Computed values

compound, symmetry, case, theory, remark, result
IO₂F (iodine dioxide fluoride), No. 9, under biaxial strain of +3% in the (010) plane, rVV10, without LO-TO splitting, maximum zone-center phonon frequency (no LO-TO splitting) 820 cm^-1
NaCl-type stannous selenide, -, under uniaxial strain of -1.5% in the [111] direction, LDA, -, strain-induced change in total energy 0.959 meV per atom; longitudinal stress in uniaxial tension (+) or compression (−) -0.773 GPa
AsSeCl, P21/m, -, LDA, -, K0 30 GPa
KSrMg₄, No. 216, -, GGA-PBEsol, -, modulus of rigidity (Hill average) 12.44 GPa; aggregate Young's modulus Y (VRH) 31.47 GPa; elastic stiffness constant C11 36.49 GPa; elastic stiffness constant C12 15.20 GPa; elastic stiffness constant C44 13.81 GPa; direction-averaged Drude plasma frequency 4.088 eV
La₂NiInC, No. 123, -, PBEsol+DMFT, -, maximum PM-phase persistent d-shell moment 0.108 μ_B; largest instantaneous d-shell moment m_inst 1.096 μ_B; quasiparticle mass renormalization 1.103
W₂IrCu, No. 139, -, GGA-PBEsol, doubtful, 300 K lattice-scattering resistivity in the basal plane 57.55 micro-ohm cm; phonon-limited electrical resistivity ρc at 300 K 154.0 micro-ohm cm; dimensionless electron–phonon coupling λel-ph 2.480; electron MFP at 300 K 1.694 nm
MoRu, No. 51, -, r²SCAN, -, average volume per atom 14.6 A^3/atom
In₅AlAs₆, No. 156, under uniaxial strain of -2.25% in the [1-100] direction, PET-MAD-S 1.6+D3(BJ) (machine-learned potential), -, strain-induced change in total energy 3.087 meV per atom; longitudinal stress in uniaxial tension (+) or compression (−) -1.652 GPa